r2SCAN ΔSCF on r2SCAN+rVV10 geometries run on dried amorphous SiO2, with strained, exposed Si and 1.4 free OH per nm², C atom (bonded to H and 2 C; one of 5 alike) of intact adsorbed benzaldehyde, coverage 0.69 per nm² (remark: not checked against measurements; one small patch, and a learned potential made the glass; the surface is metastable, as it has a lower form; at best metastable, as a reacted form is lower; less sure, as electrons probably drifted into a level that the hole pulls down) finished: core-level C 1s binding-energy shift (relative to C bonded to H and 2 C in gaseous benzaldehyde, a mean over 5 such atoms) = 0.49 eV, final-state (screening) part of the C 1s shift (relative to C bonded to H and 2 C in gaseous benzaldehyde, a mean over 5 such atoms) = -0.85 eV